* α-Al2O3 (R-3c), C on O's site next to F on O's site, charge +1, spin 1, about C1 symmetry, nucleus: Al with 4 O at 1.80 to 1.91 Å, 1 F at 1.97 Å and 1 C at 2.09 Å, 2.09 Å from the atom with the most spin: hybrid DFT (HSE06) (remark: the ground state is unsure) quadrupole coupling eQVzz/h of ²⁷Al 9.95 MHz, field-gradient asymmetry η 0.34, net spin on the atom (in its Voronoi cell) 0.075 electrons, net s spin on the atom (in its PAW sphere) 0.010 electrons, net p spin on the atom (in its PAW sphere) 0.025 electrons, net d spin on the atom (in its PAW sphere) 0.017 electrons
* wurtzite AlN (P6_3mc), (Be_{Al}–H_{i}) defect complex, charge -1, spin 1/2, about Cs symmetry, nucleus: Al with 4 N at 1.90 to 1.92 Å and 1 H at 2.05 Å, 2.05 Å from the atom with the most spin: PBEsol on HSE06 geometries (remark: this charge is never the stable one; the sign means little, as η is near 1) quadrupole coupling eQVzz/h of ²⁷Al -1.73 MHz